Computed values

crystal  symmetry  method  remark  result
MgNbOsAl  F-43m, #216  r²SCAN  -  upper limit of the phonon spectrum 399 cm-1; mean vibrational frequency 233 cm-1; Debye temperature from the mean phonon frequency 448 K; width of the widest forbidden frequency range between phonon bands 35 cm-1; zero-point energy 43.4 meV atom⁻¹; cv at 298 K 0.265 J/(g K)
CaCu2O3  Pmmn, #59  r²SCAN  -  upper limit of the phonon spectrum 675 cm-1; maximum ωLO(Γ) 675 cm-1; mean vibrational frequency 306 cm-1; Debye temperature from the mean phonon frequency 587 K; width of the widest forbidden frequency range between phonon bands 0 cm-1; zero-point energy 56.9 meV atom⁻¹
ScAlCr2O6  R3, #146  r2SCAN+U  -  upper limit of the phonon spectrum 731 cm-1; maximum ωLO(Γ) 730 cm-1; mean vibrational frequency 426 cm-1; Debye temperature from the mean phonon frequency 817 K; width of the widest forbidden frequency range between phonon bands 0 cm-1; zero-point energy 79.2 meV atom⁻¹
Sr6AlRu2O12  C2/m, #12  r²SCAN  may be too low, without LO-TO splitting  upper limit of the phonon spectrum 782 cm-1
BiMnVO5  P-1, #2  r2SCAN+U  -  upper limit of the phonon spectrum 906 cm-1; maximum ωLO(Γ) 906 cm-1; mean vibrational frequency 344 cm-1; Debye temperature from the mean phonon frequency 660 K; width of the widest forbidden frequency range between phonon bands 145 cm-1; zero-point energy 64.0 meV atom⁻¹
K2MgSn2S6  C2/m, #12  r2SCAN+rVV10  -  upper limit of the phonon spectrum 364 cm-1; maximum ωLO(Γ) 364 cm-1; mean vibrational frequency 195 cm-1; Debye temperature from the mean phonon frequency 375 K; width of the widest forbidden frequency range between phonon bands 0 cm-1; zero-point energy 36.3 meV atom⁻¹
BaCu2As2  I4/mmm, #139  r²SCAN  -  upper limit of the phonon spectrum 199 cm-1; mean vibrational frequency 121 cm-1; Debye temperature from the mean phonon frequency 233 K; width of the widest forbidden frequency range between phonon bands 18 cm-1; zero-point energy 22.6 meV atom⁻¹; cv at 298 K 0.291 J/(g K)
BaDy2MnO5  Pnma, #62  r2SCAN+U  -  upper limit of the phonon spectrum 618 cm-1; maximum ωLO(Γ) 608 cm-1; mean vibrational frequency 272 cm-1; Debye temperature from the mean phonon frequency 522 K; width of the widest forbidden frequency range between phonon bands 0 cm-1; zero-point energy 50.6 meV atom⁻¹